Within GGA-PBEsol, B$_{2}$Mo in P6$_{3}$/mmc is found to have a formation energy of -0.37 eV per atom. In experiments on B2Mo (hexagonal, P6/mmm), the formation enthalpy is -96.3 kJ/mol (298 K).

W replacing Ta in N$_{3}$Nb$_{2}$Ta in Amm2 (1 out of 5) was studied in optB88-vdW (remark: doubtful: it includes the strain energy of another functional's geometry), where its substitution energy equals 1.63 eV.

Within GGA-PBEsol, Bi replacing Sb (5-fold site) in Cu$_{2}$Sb$_{2}$Sr in P4/nmm (12.5% Bi substitution) (remark: doubtful) is found to have a density of states within about 0.4 eV of the Fermi level of 0.256 states/eV per atom.

The (0001) face of alpha-Ga$_{2}$O$_{3}$ in R$\bar{3}$c (d$_{slab}$ = 6.7 Å) was studied in HSE06@PBE, where its ionization potential equals 8.21 eV.

Within AM05, CrO$_{4}$Ta in Cmmm is found to have a net magnetic moment of 0.50 μB per atom.

Within GGA-PBE, the (100) face of IrO$_{4}$Pt in P$\bar{4}$2$_{1}$m (d$_{slab}$ = 4.6 Å) is found to have a mean distance to the nearest neighbour of 1.953 Å, a distance between the film's outermost nuclei of 4.240 Å and a shortest distance between two atoms of 1.923 Å.

Within HSEsol, a 2D sheet of Pt$_{2}$S$_{5}$Se$_{3}$Sn$_{2}$ (remark: doubtful) is found to have an ionization potential of 6.24 eV.

Within r²SCAN, P replacing O in stishovite (O$_{2}$Si) (1 out of 16) is found to have a lattice constant a of 4.426 Å, a lattice constant c of 2.693 Å, a mean distance from the doped site to its 3 nearest neighbours of 2.119 Å and a change in volume per atom of 12.34 %.